HSE06 + SOC gives n-type carriers in Ti3O8Se (P1) a Seebeck coefficient at 300 K (doping 1e+18 per cm³) of -589 μV/K, a Seebeck coefficient at 300 K (doping 1e+19 per cm³) of -392 μV/K, a Seebeck coefficient at 300 K (doping 1e+20 per cm³) of -204 μV/K and a Seebeck coefficient at 300 K (doping 1e+21 per cm³) of -77 μV/K. r2SCAN + SOC predicts that mobile holes (h⁺) in Be2La2GeO7 (P-421m) has a Seebeck coefficient at 300 K (doping 1e+18 per cm³) of 610 μV/K, a Seebeck coefficient at 300 K (doping 1e+19 per cm³) of 413 μV/K, a Seebeck coefficient at 300 K (doping 1e+20 per cm³) of 222 μV/K and a Seebeck coefficient at 300 K (doping 1e+21 per cm³) of 71 μV/K. HSE06 + SOC gives holes in CdPtF6 (R-3) (remark: The holes are so heavy that they may hop rather than move in bands, which the calculation assumes) a Seebeck coefficient at 300 K (doping 1e+18 per cm³) of 822 μV/K, a Seebeck coefficient at 300 K (doping 1e+19 per cm³) of 624 μV/K, a Seebeck coefficient at 300 K (doping 1e+20 per cm³) of 426 μV/K and a Seebeck coefficient at 300 K (doping 1e+21 per cm³) of 229 μV/K. r2SCAN + SOC predicts that mobile holes (h⁺) in TiLaGe3 (P63/mmc) (remark: The undoped crystal's own electrons and holes change the coefficient by 10 μV/K or more up to 10²¹ per cm³ at 300 K, up to 10²¹ at 600 K and up to 10²¹ at 900 K, and the second set's often at heavier doping and lower temperature too. Those values, of which some even have their sign reversed, hang on the overlap, and on giving electrons and holes the same relaxation time. HSE06 gives these bands no gap) has a Seebeck coefficient at 300 K (doping 1e+18 per cm³) of -6 μV/K, a Seebeck coefficient at 300 K (doping 1e+19 per cm³) of -6 μV/K, a Seebeck coefficient at 300 K (doping 1e+20 per cm³) of -5 μV/K and a Seebeck coefficient at 300 K (doping 1e+21 per cm³) of 0 μV/K. HSE06 + SOC gives holes in Sr(PF6)F (P-1) a Seebeck coefficient at 300 K (doping 1e+18 per cm³) of 707 μV/K, a Seebeck coefficient at 300 K (doping 1e+19 per cm³) of 508 μV/K, a Seebeck coefficient at 300 K (doping 1e+20 per cm³) of 308 μV/K and a Seebeck coefficient at 300 K (doping 1e+21 per cm³) of 91 μV/K. r2SCAN + SOC gives n-type carriers in BeZn3Se4 (P-43m) a Seebeck coefficient at 300 K (doping 1e+18 per cm³) of -263 μV/K, a Seebeck coefficient at 300 K (doping 1e+19 per cm³) of -100 μV/K and a Seebeck coefficient at 300 K (doping 1e+20 per cm³) of -26 μV/K. HSE06 + SOC predicts that holes in SrLaCuTe2S (Cmcm) has a Seebeck coefficient at 300 K (doping 1e+18 per cm³) of 403 μV/K, a Seebeck coefficient at 300 K (doping 1e+19 per cm³) of 214 μV/K, a Seebeck coefficient at 300 K (doping 1e+20 per cm³) of 95 μV/K and a Seebeck coefficient at 300 K (doping 1e+21 per cm³) of 33 μV/K. HSE06 + SOC predicts that mobile holes (h⁺) in Ta2InBiO8 (P-1) (remark: The holes are so heavy that they may hop rather than move in bands, which the calculation assumes) has a Seebeck coefficient at 300 K (doping 1e+18 per cm³) of 742 μV/K, a Seebeck coefficient at 300 K (doping 1e+19 per cm³) of 544 μV/K, a Seebeck coefficient at 300 K (doping 1e+20 per cm³) of 346 μV/K and a Seebeck coefficient at 300 K (doping 1e+21 per cm³) of 146 μV/K. r2SCAN + SOC predicts that n-type carriers in TlKO (C2/m) has a Seebeck coefficient at 300 K (doping 1e+18 per cm³) of -445 μV/K, a Seebeck coefficient at 300 K (doping 1e+19 per cm³) of -252 μV/K, a Seebeck coefficient at 300 K (doping 1e+20 per cm³) of -92 μV/K and a Seebeck coefficient at 300 K (doping 1e+21 per cm³) of -20 μV/K. HSE06 + SOC gives n-type carriers in SiSe (Cmc21) a Seebeck coefficient at 300 K (doping 1e+18 per cm³) of -435 μV/K, a Seebeck coefficient at 300 K (doping 1e+19 per cm³) of -244 μV/K, a Seebeck coefficient at 300 K (doping 1e+20 per cm³) of -100 μV/K and a Seebeck coefficient at 300 K (doping 1e+21 per cm³) of -27 μV/K. HSE06 + SOC predicts that n-type carriers in ZnCa3O4 (Cmmm) has a Seebeck coefficient at 300 K (doping 1e+18 per cm³) of -361 μV/K, a Seebeck coefficient at 300 K (doping 1e+19 per cm³) of -176 μV/K and a Seebeck coefficient at 300 K (doping 1e+20 per cm³) of -51 μV/K. HSE06 + SOC gives mobile holes (h⁺) in β-BaB4O7 a Seebeck coefficient at 300 K (doping 1e+18 per cm³) of 738 μV/K, a Seebeck coefficient at 300 K (doping 1e+19 per cm³) of 539 μV/K, a Seebeck coefficient at 300 K (doping 1e+20 per cm³) of 340 μV/K and a Seebeck coefficient at 300 K (doping 1e+21 per cm³) of 139 μV/K. r2SCAN + SOC predicts that mobile holes (h⁺) in Ca2Ba2P2S (I4/mmm) (remark: The undoped crystal's own electrons and holes change the coefficient by 10 μV/K or more up to 10¹⁹ per cm³ at 900 K, and the second set's often at heavier doping and lower temperature too. Those values hang on the gap, and on giving electrons and holes the same relaxation time. r2SCAN usually makes a gap too narrow. HSE06 gives these bands a gap of 1.13 eV) has a Seebeck coefficient at 300 K (doping 1e+18 per cm³) of 559 μV/K, a Seebeck coefficient at 300 K (doping 1e+19 per cm³) of 361 μV/K, a Seebeck coefficient at 300 K (doping 1e+20 per cm³) of 168 μV/K and a Seebeck coefficient at 300 K (doping 1e+21 per cm³) of 46 μV/K. r2SCAN + SOC gives electrons in wurtzite ZnSe (P63mc) a Seebeck coefficient at 300 K (doping 1e+18 per cm³) of -236 μV/K, a Seebeck coefficient at 300 K (doping 1e+19 per cm³) of -83 μV/K and a Seebeck coefficient at 300 K (doping 1e+20 per cm³) of -22 μV/K. HSE06 + SOC gives n-type carriers in SiP2O7 (P63/m) a Seebeck coefficient at 300 K (doping 1e+18 per cm³) of -409 μV/K, a Seebeck coefficient at 300 K (doping 1e+19 per cm³) of -218 μV/K and a Seebeck coefficient at 300 K (doping 1e+20 per cm³) of -69 μV/K. r2SCAN + SOC gives mobile holes (h⁺) in Bi2Ca2O2Se3 (C2/m) (remark: The undoped crystal's own electrons and holes change the coefficient by 10 μV/K or more up to 10¹⁸ per cm³ at 900 K, and the second set's often at heavier doping and lower temperature too. Those values hang on the gap, and on giving electrons and holes the same relaxation time. r2SCAN usually makes a gap too narrow. HSE06 gives these bands a gap of 0.97 eV) a Seebeck coefficient at 300 K (doping 1e+18 per cm³) of 379 μV/K, a Seebeck coefficient at 300 K (doping 1e+19 per cm³) of 193 μV/K, a Seebeck coefficient at 300 K (doping 1e+20 per cm³) of 81 μV/K and a Seebeck coefficient at 300 K (doping 1e+21 per cm³) of 30 μV/K. r2SCAN + SOC predicts that n-type carriers in AlBiF6 (R-3) (remark: The electrons are so heavy that they may hop rather than move in bands, which the calculation assumes) has a Seebeck coefficient at 300 K (doping 1e+18 per cm³) of -781 μV/K, a Seebeck coefficient at 300 K (doping 1e+19 per cm³) of -583 μV/K, a Seebeck coefficient at 300 K (doping 1e+20 per cm³) of -385 μV/K and a Seebeck coefficient at 300 K (doping 1e+21 per cm³) of -191 μV/K. r2SCAN + SOC gives n-type carriers in Ag3CsS2 (C2/m) (remark: The undoped crystal's own electrons and holes change the coefficient by 10 μV/K or more up to 10¹⁸ per cm³ at 900 K, and the second set's often at heavier doping and lower temperature too. Those values hang on the gap, and on giving electrons and holes the same relaxation time. r2SCAN usually makes a gap too narrow. HSE06 gives these bands a gap of 1.31 eV) a Seebeck coefficient at 300 K (doping 1e+18 per cm³) of -328 μV/K, a Seebeck coefficient at 300 K (doping 1e+19 per cm³) of -149 μV/K and a Seebeck coefficient at 300 K (doping 1e+20 per cm³) of -45 μV/K. HSE06 + SOC gives mobile holes (h⁺) in Nb3SnS6 (P6322) a Seebeck coefficient at 300 K (doping 1e+18 per cm³) of 12 μV/K, a Seebeck coefficient at 300 K (doping 1e+19 per cm³) of 12 μV/K, a Seebeck coefficient at 300 K (doping 1e+20 per cm³) of 11 μV/K and a Seebeck coefficient at 300 K (doping 1e+21 per cm³) of 9 μV/K. HSE06 + SOC gives holes in GaSbS3 (Pnma) a Seebeck coefficient at 300 K (doping 1e+18 per cm³) of 674 μV/K, a Seebeck coefficient at 300 K (doping 1e+19 per cm³) of 476 μV/K, a Seebeck coefficient at 300 K (doping 1e+20 per cm³) of 279 μV/K and a Seebeck coefficient at 300 K (doping 1e+21 per cm³) of 96 μV/K. r2SCAN + SOC predicts that mobile holes (h⁺) in Rb2C6O4Br2·2H2O (P21/c) (remark: The undoped crystal's own electrons and holes change the coefficient by 10 μV/K or more up to 10¹⁸ per cm³ at 900 K, and the second set's often at heavier doping and lower temperature too. Those values hang on the gap, and on giving electrons and holes the same relaxation time. r2SCAN usually makes a gap too narrow. HSE06 gives these bands a gap of 2.29 eV) has a Seebeck coefficient at 300 K (doping 1e+18 per cm³) of 742 μV/K, a Seebeck coefficient at 300 K (doping 1e+19 per cm³) of 544 μV/K, a Seebeck coefficient at 300 K (doping 1e+20 per cm³) of 345 μV/K and a Seebeck coefficient at 300 K (doping 1e+21 per cm³) of 143 μV/K. DFT-HSE06 gives n-type carriers in SnCuDy (P63/mmc) a Seebeck coefficient at 300 K (doping 1e+18 per cm³) of -3 μV/K, a Seebeck coefficient at 300 K (doping 1e+19 per cm³) of -3 μV/K, a Seebeck coefficient at 300 K (doping 1e+20 per cm³) of -3 μV/K and a Seebeck coefficient at 300 K (doping 1e+21 per cm³) of -3 μV/K. HSE06 + SOC predicts that mobile holes (h⁺) in RuNbP (Pnma) has a Seebeck coefficient at 300 K (doping 1e+18 per cm³) of -4 μV/K, a Seebeck coefficient at 300 K (doping 1e+19 per cm³) of -4 μV/K, a Seebeck coefficient at 300 K (doping 1e+20 per cm³) of -4 μV/K and a Seebeck coefficient at 300 K (doping 1e+21 per cm³) of -2 μV/K. r2SCAN + SOC predicts that mobile holes (h⁺) in ordered Ge0.4375Si0.5625 (Pm) (remark: The undoped crystal's own electrons and holes change the coefficient by 10 μV/K or more up to 10¹⁸ per cm³ at 600 K and up to 10¹⁹ at 900 K, and the second set's often at heavier doping and lower temperature too. Those values hang on the gap, and on giving electrons and holes the same relaxation time. r2SCAN usually makes a gap too narrow. HSE06 gives these bands a gap of 0.95 eV) has a Seebeck coefficient at 300 K (doping 1e+18 per cm³) of 419 μV/K, a Seebeck coefficient at 300 K (doping 1e+19 per cm³) of 238 μV/K, a Seebeck coefficient at 300 K (doping 1e+20 per cm³) of 99 μV/K and a Seebeck coefficient at 300 K (doping 1e+21 per cm³) of 29 μV/K.